Calculated properties

ωB97M-V//r²SCAN+rVV10 gives the reaction C6H15Si* + H2O → C6H16OSi + H* at a full inhibitor layer of butyl(dimethylamino)dimethylsilane (bound by SiMe2(nBu)(NMe2) + H* → SiC6H15* + C2H7N; 2.1 per nm²) on amorphous SiO2 surface bearing 4.1 OH groups per nm² (1.45 nm² cell) (remark: r2SCAN+rVV10 missed its lab check on layers' densities and losses; one patch of a glass that a learned potential made; the slab has a lower form) a reaction energy (from the separated reactants to the adsorbed products) of -0.17 eV, a reaction energy (from the separated reactants to the separated products) of 0.97 eV and a desorption energy of the gaseous product of 1.14 eV.
rev-vdW-DF2//r²SCAN+rVV10 predicts that the reaction [C8H17S]* + Hf(NMe2)4 → NMe2* + [C8H17S]Hf(NMe2)3 (Hf(NMe2)4 = tetrakis(dimethylamido)hafnium) at a full inhibitor layer of 1-octanethiol (bound by OctSH + OH* → C8H17S* + H2O; 4.2 per nm²), less one molecule per cell, on amorphous HfO2 with 6.7 OH per nm² (1.19 nm² cell) (remark: not checked against measurements; one patch of a glass that a learned potential made) has a reaction energy (from the separated reactants to the adsorbed products) of 0.19 eV.
RPBE//r²SCAN+rVV10 gives the reaction Ru(cymene)(chd) → Ru(chd)* + cymene* (Ru(cymene)(chd) = (1,3-cyclohexadiene)(p-cymene)ruthenium) on clean molybdenum (110) surface (1.12 nm² cell) (remark: not checked against measurements) a reaction energy (from the separated reactants to the adsorbed products, with the surface annealed) of -0.67 eV.
ωB97M-V//r²SCAN+rVV10 gives the reaction [C2H5O]* + MoO2Cl2 → Cl* + [C2H5O]MoO2Cl at a full inhibitor layer of ethanol (bound by EtOH + OH* → C2H5O* + H2O; 3.4 per nm²), less one molecule per cell, on model native oxide of Mo: a-MoO3, 4.1 OH nm⁻² (1.46 nm² cell) (remark: not checked against measurements; in the adsorbed product the ligand only bridges to the surface; one patch of a glass that a learned potential made) a reaction energy (from the separated reactants to the adsorbed products) of -0.84 eV.